We ran PET-OMAD-S (machine-learned potential) on Rb2CdPbTe4 (space group I-42m) and found that its formation energy is -0.55 eV per atom. When TaHf2SSe5 (space group Cm) is calculated with DFT-LDA (remark: doubtful: it includes the strain energy of another functional's geometry), the formation energy is -1.19 eV per atom.